{"compound": "HfZr2TiO8", "space_group": "No. 82", "system": "neutral Cu in an interstitial position, 24-site supercell, all Δμ = 0 relative to the elemental phases", "method": "MACE-MPA-0 (machine-learned potential)", "defect formation enthalpy ΔHf [eV]": 3.77}
{"compound": "Mg3CdZn2O6", "space_group": "No. 156", "system": "neutral Cd antisite on the Zn site (site 1 of 2), 36-site supercell, all Δμ = 0 relative to the elemental phases", "method": "DFT-PBE", "defect formation enthalpy ΔHf [eV]": 1.02}
{"compound": "BaSrRu2O6", "space_group": "No. 38", "system": "neutral O self-interstitial, 30-site supercell, all Δμ = 0 relative to the elemental phases", "method": "DFT-PBEsol", "defect formation enthalpy ΔHf [eV]": 1.13}
{"compound": "Al4HfZrC5", "space_group": "No. 160", "system": "neutral Al-site vacancy (site 1 of 4), 33-site supercell, all Δμ = 0 relative to the elemental phases", "method": "DFT-PBEsol", "defect formation enthalpy ΔHf [eV]": 5.87}
{"compound": "Ti2NbCo8Al", "space_group": "No. 25", "system": "neutral Nb antisite on the Ti site (next to 12 Co, 2 Nb and 2 Ti), 24-site supercell, all Δμ = 0 relative to the elemental phases", "method": "DFT (r2SCAN)", "remark": "doubtful: it includes the strain energy of another functional's geometry", "defect formation enthalpy ΔHf [eV]": 0.64}
{"compound": "B2 SiRu", "system": "neutral Ru-site vacancy, Si-rich limit, 32-atom supercell", "method": "PET-OMAD-S (machine-learned potential)", "defect formation enthalpy ΔHf [eV]": 0.77}
{"compound": "In4PAs2Sb", "space_group": "No. 25", "system": "neutral In-site vacancy (next to 2 As and 2 P), 32-site supercell, all Δμ = 0 relative to the elemental phases", "method": "DFT-PBE", "remark": "doubtful", "defect formation enthalpy ΔHf [eV]": 3.12}
{"compound": "lanthanum polyphosphate (LaP3O9)", "space_group": "No. 20", "system": "neutral O-site vacancy (site 1 of 5), 26-site supercell, all Δμ = 0 relative to the elemental phases", "method": "MACE-MPA-0 (machine-learned potential)", "defect formation enthalpy ΔHf [eV]": 4.39}
{"compound": "GeSb2Se4", "space_group": "No. 160", "system": "neutral Se antisite on the Ge site, 28-site supercell, all Δμ = 0 relative to the elemental phases", "method": "rev-vdW-DF2", "defect formation enthalpy ΔHf [eV]": 1.19}
{"compound": "YPt2Si2", "space_group": "P4/nmm", "system": "neutral Pt-on-Y antisite, 30-atom cell, from the pure elements", "method": "PET-OMat-S (machine-learned potential)", "defect formation enthalpy ΔHf [eV]": 3.67}
{"compound": "SnSi4Ge5", "space_group": "I-4", "system": "neutral H interstitial, 40-atom cell, from the pure elements", "method": "DFT (LDA)", "remark": "doubtful: it includes the strain energy of another functional's geometry", "defect formation enthalpy ΔHf [eV]": 1.11}
{"compound": "Pb2SnSe3", "space_group": "P2/m", "system": "neutral Se vacancy (site 2 of 4), 24-atom cell, from the pure elements", "method": "PET-OMAD-S (machine-learned potential)", "defect formation enthalpy ΔHf [eV]": 2.03}
{"compound": "ordered Hf0.5Zr0.5O2", "space_group": "No. 88", "system": "neutral Zr-site vacancy, 24-site supercell, all Δμ = 0 relative to the elemental phases", "method": "PET-OMat-S (machine-learned potential)", "defect formation enthalpy ΔHf [eV]": 15.93}
{"compound": "Hf3ZrTi2N6", "space_group": "No. 2", "system": "neutral Ti-site vacancy, 24-site supercell, all Δμ = 0 relative to the elemental phases", "method": "PET-OMAD-S (machine-learned potential)", "defect formation enthalpy ΔHf [eV]": 3.06}
{"compound": "SnGe3Si2N8", "space_group": "R3m", "system": "neutral N vacancy (next to 3 Ge and 1 Sn), 28-atom cell, from the pure elements", "method": "DFT-PBEsol", "defect formation enthalpy ΔHf [eV]": 1.71}
{"compound": "zinc-blende ZnS", "space_group": "F-43m", "system": "neutral S vacancy, 32-atom cell, Zn-rich", "method": "SevenNet-l3i5 (machine-learned potential)", "defect formation enthalpy ΔHf [eV]": 2.44}